First-principles data

At the MS-B86bl level, a neutral S interstitial in CdHg2S3 (I-4m2) (30-atom cell, from the pure elements) (remark: doubtful: it includes the strain energy of another functional's geometry) shows an E_form of 1.54 eV.
At the HSE06 level, a neutral Au vacancy (site 2 of 4) in Au3CuSn4 (P-3m1) (48-atom cell, from the pure elements) (remark: doubtful: it includes the strain energy of another functional's geometry) shows an E_form of 0.52 eV.
At the PBEsol level, a neutral Zn vacancy (V_Zn) (site 1 of 2) in Zn3GeSb4 (I-42m) (32-atom host supercell, chemical potentials taken from the elemental phases) shows an E_form of 1.15 eV.
At the PET-MAD-S 1.6 (machine-learned potential) level, a neutral Hf-on-vanadium antisite (Hf_V) in HfTiV8Si6 (C2) (32-atom host supercell, chemical potentials taken from the elemental phases) shows an E_form of 0.13 eV.
At the WC level, a neutral Ga-on-Al antisite (Ga_Al) (site 1 of 2) in InGa4Al2N7 (Cm) (42-atom host supercell, chemical potentials taken from the elemental phases) (remark: doubtful: it includes the strain energy of another functional's geometry) shows an E_form of 1.81 eV.
At the PBEsol level, a neutral S vacancy (V_S) in BeZnS2 (I-42d) (32-atom host supercell, chemical potentials taken from the elemental phases) shows an E_form of 3.79 eV.
At the HSE06 level, a neutral Ag-on-Pd antisite (Ag_Pd) in PdAgO3 (Cmmm) (30-atom host supercell, chemical potentials taken from the elemental phases) (remark: doubtful: it includes the strain energy of another functional's geometry) shows an E_form of 2.38 eV.
At the HSE06 level, a neutral O vacancy (V_O) (site 2 of 2) in Ba2RuAlO6 (R-3m) (40-atom host supercell, chemical potentials taken from the elemental phases) (remark: not the ground state; doubtful: it includes the strain energy of another functional's geometry) shows an E_form of 3.07 eV.
At the optPBE-vdW level, a neutral N vacancy (V_N) (next to 2 Hf and 4 Ti) in HfTi4C2N3 (C2/m) (30-atom host supercell, chemical potentials taken from the elemental phases) (remark: doubtful: it includes the strain energy of another functional's geometry) shows an E_form of 3.07 eV.
At the r2SCAN level, a neutral He interstitial in RbAgInCl6 (C2) (27-atom cell, from the pure elements) shows an E_form of 0.05 eV.
According to MS-B86bl, a neutral In vacancy (V_In) in ordered Mg1.5Zn0.5In (P4/mmm) (24-atom host supercell, chemical potentials taken from the elemental phases) (remark: doubtful: it includes the strain energy of another functional's geometry) has an E_form of 0.95 eV.
According to TM, the neutral H interstitial (H_i) in TaIr2Ga (P4/mmm) (32-atom host supercell, chemical potentials taken from the elemental phases) (remark: doubtful: it includes the strain energy of another functional's geometry) has an E_form of 0.15 eV.
According to r2SCAN, a neutral Ti vacancy (V_Ti) in MnTi2O4 (I4_1/amd) (28-atom host supercell, chemical potentials taken from the elemental phases) (remark: doubtful: it includes the strain energy of another functional's geometry) has an E_form of 1.22 eV.
According to PBEsol, a neutral P vacancy (site 1 of 3) in Al7P3As3Sb (Imm2) (28-atom cell, from the pure elements) has an E_form of 3.63 eV.
According to rev-vdW-DF2, a neutral Te vacancy (V_Te) (site 3 of 3) in ordered HfSe1.4Te0.6 (P3m1) (45-atom host supercell, chemical potentials taken from the elemental phases) (remark: doubtful: it includes the strain energy of another functional's geometry) has an E_form of 2.98 eV.
According to LAK, a neutral Cd vacancy (V_Cd) (site 2 of 3) in Pb3Cd3S5Se (P1) (24-atom host supercell, chemical potentials taken from the elemental phases) (remark: doubtful: it includes the strain energy of another functional's geometry) has an E_form of 2.76 eV.